First-principles data

| Formula | Case | Functional | Remark | Total electron-impact ionization cross section Q<sub>ion</sub>(10 eV) [Å²] | Total electron-impact ionization cross section Q<sub>ion</sub>(12 eV) [Å²] | Total electron-impact ionization cross section Q<sub>ion</sub>(15 eV) [Å²] | Total electron-impact ionization cross section Q<sub>ion</sub>(20 eV) [Å²] | Total electron-impact ionization cross section Q<sub>ion</sub>(30 eV) [Å²] | Total electron-impact ionization cross section Q<sub>ion</sub>(50 eV) [Å²] |
|---|---|---|---|---|---|---|---|---|---|
| gaseous Bi(vinyl)3 | name: trivinylbismuth | binary-encounter-Bethe (BEB) theory on Hartree-Fock orbitals with an ωB97M-V threshold | not checked against measurements | 0.399 | 1.92 | 4.46 | 8.66 | 14.6 | 19.0 |
| gaseous WCl3Br | name: bromotrichlorotungsten | binary-encounter-Bethe (BEB) theory on Hartree-Fock orbitals with an ωB97M-V threshold | not checked against measurements; Hartree-Fock's electronic state may differ from DFT's | 0.282 | 0.632 | 2.15 | 6.42 | 11.9 | 16.1 |
| gaseous PdMe2 | name: dimethylpalladium | binary-encounter-Bethe (BEB) theory on Hartree-Fock orbitals with an ωB97M-V threshold | not checked against measurements; Hartree-Fock's electronic state may differ from DFT's | 0.326 | 0.765 | 2.09 | 4.80 | 8.43 | 11.4 |
| gaseous P(SH)3 | name: tris(sulfanyl)phosphine | binary-encounter-Bethe (BEB) theory on Hartree-Fock orbitals with an ωB97M-V threshold | not checked against measurements | 0.290 | 1.24 | 3.37 | 7.11 | 11.8 | 14.9 |
| gaseous GeClI | name: chloroiodogermylene | binary-encounter-Bethe (BEB) theory on Hartree-Fock orbitals with an ωB97M-V threshold | not checked against measurements | 0.108 | 1.13 | 3.20 | 6.29 | 9.80 | 11.9 |
| gaseous Ru(CO)3(PF3) | name: tricarbonyl(trifluorophosphine)ruthenium | binary-encounter-Bethe (BEB) theory on Hartree-Fock orbitals with an ωB97M-V threshold | not checked against measurements; Hartree-Fock's electronic state may differ from DFT's | 0.267 | 0.835 | 1.88 | 3.97 | 9.20 | 14.6 |
| gaseous SiH(NMe2) | name: (dimethylamido)hydridosilicon | binary-encounter-Bethe (BEB) theory on Hartree-Fock orbitals with an ωB97M-V threshold | not checked against measurements | 0.476 | 1.25 | 2.44 | 4.94 | 8.49 | 11.2 |
| gaseous WHCl | name: chlorohydridotungsten | binary-encounter-Bethe (BEB) theory on Hartree-Fock orbitals with an ωB97M-V threshold | not checked against measurements; Hartree-Fock's electronic state may differ from DFT's | 0.323 | 0.861 | 2.36 | 4.79 | 7.52 | 9.29 |
| gaseous SiMe3(iBu) | name: isobutyltrimethylsilane | binary-encounter-Bethe (BEB) theory on Hartree-Fock orbitals with an ωB97M-V threshold | not checked against measurements | 0.0306 | 0.421 | 2.14 | 7.40 | 15.0 | 21.3 |
| gaseous Te(NMe2)(OH) | name: (dimethylamido)(hydroxo)tellurium | binary-encounter-Bethe (BEB) theory on Hartree-Fock orbitals with an ωB97M-V threshold | not checked against measurements | 0.573 | 1.37 | 2.73 | 5.58 | 9.84 | 13.3 |
| gaseous SH(NMe2) | name: (dimethylamido)hydridosulfur | binary-encounter-Bethe (BEB) theory on Hartree-Fock orbitals with an ωB97M-V threshold | not checked against measurements | 0.185 | 0.781 | 1.84 | 4.27 | 7.91 | 10.9 |
| gaseous Mo(SiMe3)F5 | name: pentafluoro(trimethylsilyl)molybdenum | binary-encounter-Bethe (BEB) theory on Hartree-Fock orbitals with an ωB97M-V threshold | not checked against measurements; Hartree-Fock's electronic state may differ from DFT's | 0.0270 | 0.223 | 0.780 | 3.48 | 9.61 | 15.7 |